Simulation summary

At the DFT-r2SCAN level, the (010) orthorhombic CaH2F4 surface (space group Fddd, orthorhombic) (slab thickness = 5.0 Å) shows a surface energy of 0.44 J/m2.
According to DFT-PBEsol, the (001) orthorhombic Pt5Cu6Zn surface (space group Immm, orthorhombic) (slab thickness = 11.4 Å) has a surface energy of 2.06 J/m2.
According to HSEsol, the (100) ThCr2Si2-type TbFe2Ge2 surface (space group I4/mmm, tetragonal) (slab thickness = 5.9 Å) (remark: doubtful: it includes the strain energy of another functional's geometry) has a surface energy of 0.91 J/m2.
At the DFT-PBEsol level, the (100) orthorhombic MnGaB surface (space group Cmmm, orthorhombic) (slab thickness = 8.4 Å) shows a surface energy of 2.42 J/m2.
According to DFT-HSE06, the (10-11) rhombohedral BaMg2Ag2Ga2 surface (space group R-3m, rhombohedral) (slab thickness = 11.6 Å) (remark: doubtful: it includes the strain energy of another functional's geometry) has a surface energy of 0.90 J/m2.
At the MS-PBEl level, the (110) surface of LiI (space group Fm-3m) (4.2 Å film) shows a surface energy of 0.06 J/m2.
At the r²SCAN+D3(BJ) level, the (100) tetragonal Y2ScIn2 surface (space group P4/mbm, tetragonal) (slab thickness = 15.6 Å) shows a surface energy of 1.59 J/m2.
At the BEEF-vdW level, the (11-20) rhombohedral In4AlN3P2 surface (space group R3m, rhombohedral) (slab thickness = 3.7 Å) (remark: doubtful: it includes the strain energy of another functional's geometry) shows a surface energy of 0.37 J/m2.